DFT results

PET-OMat-S (machine-learned potential) run on Be2Cd3Te5 [I-4m2] finished: compression modulus = 43 GPa
r²SCAN run on AcZn₂PN₄ [I4̄2m], +2.25% biaxial strain parallel to (100) finished: strain-induced change in total energy = 8.423 meV per atom, direction-averaged in-plane stress σip (positive for tension) = 4.596 GPa
r²SCAN run on BaMg2Au [R3m] finished: electronic density of states near the Fermi level (within about 0.2 eV) = 0.605 states/eV per atom, mean Fermi velocity ⟨vF⟩ = 5.133 10⁵ m/s, free-carrier plasma energy averaged over all directions = 4.307 eV, unscreened plasma energy in the basal plane = 4.793 eV, Drude ħω_p (c-axis component) = 3.116 eV, directionally averaged resistivity–mean free path product = 16.80 10⁻¹⁶ Ω m²
PET-OMat-S (machine-learned potential) run on SrHfIrAl [F-43m] (remark: without LO-TO splitting) finished: highest phonon wavenumber at q = 0 (without LO–TO splitting) = 265 cm^-1